DFT results

## Al6Se3S2 in R-3m
r2SCAN meta-GGA results
energy of formation: -0.46 eV/atom

## cubic rubidium technetium hydride Rb3TcH6 in No. 225
PET-OMat-S (machine-learned potential) results
energy of formation: -0.07 eV/atom

## tetragonal CsNa2SbSe4 in No. 121
r2SCAN meta-GGA results
energy of formation: -0.96 eV/atom

## Ta5TiGa2C2 in Amm2
r2SCAN meta-GGA results
energy of formation: -0.62 eV/atom